DFT results

compound, symmetry, system, method, remark, result
L10 IrMn, #123, dilute limit of Co doping, DFT-r2SCAN, it replaces Ir, heat of solution at saturation 0.16 eV; change of volume -1.5 Å³ per solute atom; solute moment 1.7 μB
ZrSn2, Fddd, dilute V solute, DFT-r2SCAN, it replaces Zr, heat of solution at saturation 0.96 eV; change of volume -5.7 Å³ per solute atom; solute moment 2.2 μB
kotulskite (PdTe), P63/mmc, dilute Sb solute, DFT-r2SCAN, it replaces Te, heat of solution at saturation -0.03 eV; change of volume -1.8 Å³ per solute atom
AlB2-type yttrium disilicide, -, dilute limit of Se doping, DFT-r2SCAN, it replaces Si, heat of solution at saturation 2.43 eV; change of volume 14.5 Å³ per solute atom; strongest binding with a neighbouring vacancy 1.24 eV
hexagonal Mn3Ge, P63/mmc, dilute Bi solute, DFT-r2SCAN, it replaces Ge, heat of solution at saturation 1.47 eV; change of volume 19.5 Å³ per solute atom
monoclinic Nb6C5, -, dilute Ti substituting for Nb (Ti_{Nb}), DFT-r2SCAN, -, heat of solution at saturation -0.28 eV; change of volume -1.6 Å³ per solute atom
AlCo2Si2, #164, dilute limit of Sb doping, DFT-r2SCAN, it replaces Si, heat of solution at saturation 1.79 eV; change of volume 9.6 Å³ per solute atom
L10 MnPd, P4/mmm, dilute Ba solute, DFT-r2SCAN, it replaces Mn, heat of solution at saturation 3.73 eV; change of volume 23.7 Å³ per solute atom
WC-type MoN, P-6m2, dilute Pt solute, DFT-r2SCAN, it replaces Mo, heat of solution at saturation 3.43 eV; change of volume 4.1 Å³ per solute atom
L12 Ni3Mn, #221, dilute limit of Ba doping, DFT-r2SCAN, it replaces Mn, heat of solution at saturation 4.21 eV; change of volume 15.5 Å³ per solute atom
monostrontium ruthenate (SrRuO3), #167, dilute limit of Pt doping, DFT-r2SCAN, it replaces Ru, heat of solution at saturation 0.96 eV; change of volume 2.1 Å³ per solute atom
eta-Sn4Au, #68, dilute limit of Ni doping, DFT-r2SCAN, it replaces Au, heat of solution at saturation 0.08 eV; change of volume -12.1 Å³ per solute atom
AuMg2Ca, #63, dilute limit of Mn doping, DFT-r2SCAN, it replaces Mg, heat of solution at saturation 0.60 eV; change of volume -5.6 Å³ per solute atom; solute moment 4.3 μB
Co2CaGe2, #139, dilute limit of Ba doping, DFT-r2SCAN, it replaces Ca, heat of solution at saturation 1.13 eV; change of volume 15.8 Å³ per solute atom
Mn2CoGe, Imm2, dilute As solute, DFT-r2SCAN, it replaces Ge, heat of solution at saturation 0.87 eV; change of volume 1.8 Å³ per solute atom
Zr2Cu, I4/mmm, dilute Si solute, DFT-r2SCAN, it replaces Cu, heat of solution at saturation 1.25 eV; change of volume 2.7 Å³ per solute atom